With r2SCAN, we obtain for Ba2PdAl3 [P63/mmc, #194] a formation energy from the elements of -0.41 eV atom⁻¹.